When gaseous InMe2(NMe3) (name: dimethyl(trimethylamine)indium) is calculated with ωB97M-V//ωB97X-D3(BJ), the In 5p contribution to the orbital occupied by the extra electron at the optimized anion geometry is 37 %, the In 5s contribution to the orbital occupied by the extra electron at the optimized anion geometry is 31 %, the C 2p contribution to the orbital occupied by the extra electron at the optimized anion geometry is 17 %, the H 1s contribution to the orbital occupied by the extra electron at the optimized anion geometry is 5 %, the C 2s contribution to the orbital occupied by the extra electron at the optimized anion geometry is 4 % and the weight of the relaxed anion's excess-electron orbital outside the span of the occupied free-atom shells is 6 %.

We ran ωB97M-V//ωB97X-D3(BJ) on gaseous In(PH3) (name: (phosphine)indium) and found that its In 5p contribution to the orbital occupied by the extra electron at the optimized anion geometry is 88 %, its H 1s contribution to the orbital occupied by the extra electron at the optimized anion geometry is 5 %, its P 3p contribution to the orbital occupied by the extra electron at the optimized anion geometry is 4 % and its root-mean-square orbital radius r<sub>rms</sub> of the excess electron (relaxed anion) is 2.7 angstrom.

When gaseous InMe2(CH2Ph) (name: (benzyl)dimethylindium) is calculated with ωB97M-V//ωB97X-D3(BJ), the In 5p contribution to the orbital occupied by the extra electron at the optimized anion geometry is 52 %, the In 5s contribution to the orbital occupied by the extra electron at the optimized anion geometry is 18 %, the C 2p contribution to the orbital occupied by the extra electron at the optimized anion geometry is 16 %, the H 1s contribution to the orbital occupied by the extra electron at the optimized anion geometry is 4 %, the weight of the relaxed anion's excess-electron orbital outside the span of the occupied free-atom shells is 6 % and the root-mean-square orbital radius r<sub>rms</sub> of the excess electron (relaxed anion) is 2.5 angstrom.

We ran ωB97M-V//ωB97X-D3(BJ) on gaseous InEt2 (name: diethylindium) and found that its In 5p contribution to the orbital occupied by the extra electron at the optimized anion geometry is 35 %, its In 5s contribution to the orbital occupied by the extra electron at the optimized anion geometry is 29 %, its C 2p contribution to the orbital occupied by the extra electron at the optimized anion geometry is 20 %, its H 1s contribution to the orbital occupied by the extra electron at the optimized anion geometry is 5 %, its weight of the relaxed anion's excess-electron orbital outside the span of the occupied free-atom shells is 7 % and its root-mean-square orbital radius r<sub>rms</sub> of the excess electron (relaxed anion) is 2.3 angstrom.

We ran ωB97M-V//ωB97X-D3(BJ) on gaseous InMe(SiH3) (name: methyl(silyl)indium) and found that its In 5p contribution to the orbital occupied by the extra electron at the optimized anion geometry is 35 %, its In 5s contribution to the orbital occupied by the extra electron at the optimized anion geometry is 30 %, its Si 3p contribution to the orbital occupied by the extra electron at the optimized anion geometry is 10 %, its C 2p contribution to the orbital occupied by the extra electron at the optimized anion geometry is 8 %, its H 1s contribution to the orbital occupied by the extra electron at the optimized anion geometry is 6 % and its weight of the relaxed anion's excess-electron orbital outside the span of the occupied free-atom shells is 5 %.

We ran ωB97M-V//ωB97X-D3(BJ) on gaseous InH2(NHMe) (name: dihydrido(methylamido)indium) and found that its In 5p contribution to the orbital occupied by the extra electron at the optimized anion geometry is 59 %, its In 5s contribution to the orbital occupied by the extra electron at the optimized anion geometry is 16 %, its N 2p contribution to the orbital occupied by the extra electron at the optimized anion geometry is 10 %, its H 1s contribution to the orbital occupied by the extra electron at the optimized anion geometry is 9 %, its weight of the relaxed anion's excess-electron orbital outside the span of the occupied free-atom shells is 6 % and its root-mean-square orbital radius r<sub>rms</sub> of the excess electron (relaxed anion) is 2.3 angstrom.

When gaseous InMe2(OtBu) (name: (tert-butoxo)dimethylindium) is calculated with ωB97M-V//ωB97X-D3(BJ), the In 5p contribution to the orbital occupied by the extra electron at the optimized anion geometry is 42 %, the In 5s contribution to the orbital occupied by the extra electron at the optimized anion geometry is 23 %, the C 2p contribution to the orbital occupied by the extra electron at the optimized anion geometry is 12 %, the O 2p contribution to the orbital occupied by the extra electron at the optimized anion geometry is 5 %, the H 1s contribution to the orbital occupied by the extra electron at the optimized anion geometry is 4 % and the weight of the relaxed anion's excess-electron orbital outside the span of the occupied free-atom shells is 9 %.

When gaseous InMe2(NSi2H6) (name: (disilylamido)dimethylindium) is calculated with ωB97M-V//ωB97X-D3(BJ), the In 5p contribution to the orbital occupied by the extra electron at the optimized anion geometry is 46 %, the In 5s contribution to the orbital occupied by the extra electron at the optimized anion geometry is 23 %, the C 2p contribution to the orbital occupied by the extra electron at the optimized anion geometry is 12 %, the H 1s contribution to the orbital occupied by the extra electron at the optimized anion geometry is 4 %, the weight of the relaxed anion's excess-electron orbital outside the span of the occupied free-atom shells is 6 % and the root-mean-square orbital radius r<sub>rms</sub> of the excess electron (relaxed anion) is 2.2 angstrom.

We ran ωB97M-V//ωB97X-D3(BJ) on gaseous InMe2Ph (name: dimethyl(phenyl)indium) and found that its In 5p contribution to the orbital occupied by the extra electron at the optimized anion geometry is 52 %, its In 5s contribution to the orbital occupied by the extra electron at the optimized anion geometry is 19 %, its C 2p contribution to the orbital occupied by the extra electron at the optimized anion geometry is 13 %, its H 1s contribution to the orbital occupied by the extra electron at the optimized anion geometry is 5 %, its weight of the relaxed anion's excess-electron orbital outside the span of the occupied free-atom shells is 8 % and its root-mean-square orbital radius r<sub>rms</sub> of the excess electron (relaxed anion) is 2.4 angstrom.

When gaseous InEt (name: ethylindium) is calculated with ωB97M-V//ωB97X-D3(BJ) (remark: more diffuse functions might bind the anion more), the In 5p contribution to the orbital occupied by the extra electron at the optimized anion geometry is 97 % and the root-mean-square orbital radius r<sub>rms</sub> of the excess electron (relaxed anion) is 3.1 angstrom.

When gaseous In(SiMe3)Cl2 (name: dichloro(trimethylsilyl)indium) is calculated with ωB97M-V//ωB97X-D3(BJ), the In 5p contribution to the orbital occupied by the extra electron at the optimized anion geometry is 40 %, the In 5s contribution to the orbital occupied by the extra electron at the optimized anion geometry is 22 %, the Cl 3p contribution to the orbital occupied by the extra electron at the optimized anion geometry is 12 %, the Si 3p contribution to the orbital occupied by the extra electron at the optimized anion geometry is 10 %, the weight of the relaxed anion's excess-electron orbital outside the span of the occupied free-atom shells is 7 % and the root-mean-square orbital radius r<sub>rms</sub> of the excess electron (relaxed anion) is 2.3 angstrom.

When gaseous InEtCl2 (name: dichloro(ethyl)indium) is calculated with ωB97M-V//ωB97X-D3(BJ), the In 5p contribution to the orbital occupied by the extra electron at the optimized anion geometry is 33 %, the In 5s contribution to the orbital occupied by the extra electron at the optimized anion geometry is 29 %, the Cl 3p contribution to the orbital occupied by the extra electron at the optimized anion geometry is 14 %, the C 2p contribution to the orbital occupied by the extra electron at the optimized anion geometry is 13 %, the weight of the relaxed anion's excess-electron orbital outside the span of the occupied free-atom shells is 7 % and the root-mean-square orbital radius r<sub>rms</sub> of the excess electron (relaxed anion) is 2.2 angstrom.

We ran ωB97M-V//ωB97X-D3(BJ) on gaseous InMe2(NHMe) (name: dimethyl(methylamido)indium) and found that its In 5p contribution to the orbital occupied by the extra electron at the optimized anion geometry is 43 %, its In 5s contribution to the orbital occupied by the extra electron at the optimized anion geometry is 20 %, its C 2p contribution to the orbital occupied by the extra electron at the optimized anion geometry is 8 %, its N 2p contribution to the orbital occupied by the extra electron at the optimized anion geometry is 8 %, its H 1s contribution to the orbital occupied by the extra electron at the optimized anion geometry is 5 % and its weight of the relaxed anion's excess-electron orbital outside the span of the occupied free-atom shells is 11 %.

We ran ωB97M-V//ωB97X-D3(BJ) on gaseous InMe2(OSiMe3) (name: dimethyl(trimethylsiloxo)indium) and found that its In 5p contribution to the orbital occupied by the extra electron at the optimized anion geometry is 44 %, its In 5s contribution to the orbital occupied by the extra electron at the optimized anion geometry is 24 %, its C 2p contribution to the orbital occupied by the extra electron at the optimized anion geometry is 12 %, its H 1s contribution to the orbital occupied by the extra electron at the optimized anion geometry is 4 %, its weight of the relaxed anion's excess-electron orbital outside the span of the occupied free-atom shells is 8 % and its root-mean-square orbital radius r<sub>rms</sub> of the excess electron (relaxed anion) is 2.2 angstrom.

We ran ωB97M-V//ωB97X-D3(BJ) on gaseous In(vinyl) (name: vinylindium) and found that its In 5p contribution to the orbital occupied by the extra electron at the optimized anion geometry is 96 % and its root-mean-square orbital radius r<sub>rms</sub> of the excess electron (relaxed anion) is 3.0 angstrom.

When gaseous InMe2(tBu) (name: (tert-butyl)dimethylindium) is calculated with ωB97M-V//ωB97X-D3(BJ), the In 5p contribution to the orbital occupied by the extra electron at the optimized anion geometry is 55 %, the In 5s contribution to the orbital occupied by the extra electron at the optimized anion geometry is 18 %, the C 2p contribution to the orbital occupied by the extra electron at the optimized anion geometry is 11 %, the H 1s contribution to the orbital occupied by the extra electron at the optimized anion geometry is 6 %, the weight of the relaxed anion's excess-electron orbital outside the span of the occupied free-atom shells is 7 % and the root-mean-square orbital radius r<sub>rms</sub> of the excess electron (relaxed anion) is 2.3 angstrom.

When gaseous InMe2(SH) (name: dimethyl(sulfanyl)indium) is calculated with ωB97M-V//ωB97X-D3(BJ), the In 5p contribution to the orbital occupied by the extra electron at the optimized anion geometry is 41 %, the In 5s contribution to the orbital occupied by the extra electron at the optimized anion geometry is 23 %, the C 2p contribution to the orbital occupied by the extra electron at the optimized anion geometry is 10 %, the S 3p contribution to the orbital occupied by the extra electron at the optimized anion geometry is 8 %, the H 1s contribution to the orbital occupied by the extra electron at the optimized anion geometry is 4 % and the weight of the relaxed anion's excess-electron orbital outside the span of the occupied free-atom shells is 10 %.